DFT results

| Compound | Space group | Case | Method | Remark | Result |
|---|---|---|---|---|---|
| orthorhombic TiMo3S4Se4 | Pmm2 | (010) in-plane biaxial strain of +1% | r²SCAN | doubtful: the average over energy may be far from the value at the Fermi level itself, and can even change the other way | D(E) averaged from about 0.4 eV below to about 0.4 eV above EF 0.289 states/eV per atom |
| ZnNi2O4 | Imma | - | PBEsol | - | D(E) averaged from about 0.4 eV below to about 0.4 eV above EF 0.565 states/eV per atom; spin polarization near the Fermi level 16.42 %; highest spin moment of any atom 0.979 Bohr magnetons |
| orthorhombic InAu3O2 | Pmma | under uniaxial strain of +0.75% in the [001] direction | PBEsol | - | D(E) averaged from about 0.4 eV below to about 0.4 eV above EF 0.208 states/eV per atom; energy relative to the unstrained structure 0.017 meV per atom; uniaxial stress σ (positive in tension) 0.114 GPa |
| orthorhombic TiHf2NbO8 | Cmm2 | - | r²SCAN | - | D(E) averaged from about 0.4 eV below to about 0.4 eV above EF 0.255 states/eV per atom; spin polarization near the Fermi level 74.59 %; highest spin moment of any atom 0.590 Bohr magnetons |
| trigonal RuCu9Al2 | P-3m1 | at 10 GPa | r²SCAN | - | D(E) averaged from about 0.4 eV below to about 0.4 eV above EF 0.434 states/eV per atom |
| GaIn5N6 | P-6m2 | - | PBEsol | - | D(E) averaged from about 0.4 eV below to about 0.4 eV above EF 0.162 states/eV per atom |
| rhombohedral Li4TaIr3O8 | R-3m | - | PBEsol | doubtful | D(E) averaged from about 0.4 eV below to about 0.4 eV above EF 0.362 states/eV per atom; highest spin moment of any atom 0.443 Bohr magnetons |
| Ag3CuNi2Sn2 | Pm | -2% biaxial strain in the (001) plane | LDA | - | D(E) averaged from about 0.4 eV below to about 0.4 eV above EF 0.404 states/eV per atom |
| δ-MoN | P63mc | -1% biaxial strain in the (0001) plane | r²SCAN | - | D(E) averaged from about 0.4 eV below to about 0.4 eV above EF 0.392 states/eV per atom |
| trigonal ZrTa2C3 | P-3m1 | (0001) in-plane biaxial strain of +3.6%, no out-of-plane cell relaxation | PBEsol | - | D(E) averaged from about 0.4 eV below to about 0.4 eV above EF 0.292 states/eV per atom; energy relative to the unstrained structure 60.66 meV per atom; half-trace of the in-plane stress tensor (compression negative) 22.18 GPa |
| rhombohedral RuCoNi2Si8 | R3m | at 6 GPa | PBE | - | D(E) averaged from about 0.4 eV below to about 0.4 eV above EF 0.274 states/eV per atom |
| hexagonal Ti6VSiC4 | P-6m2 | - | PBEsol | - | D(E) averaged from about 0.4 eV below to about 0.4 eV above EF 0.517 states/eV per atom; spin polarization near the Fermi level 4.00 %; highest spin moment of any atom 0.542 Bohr magnetons |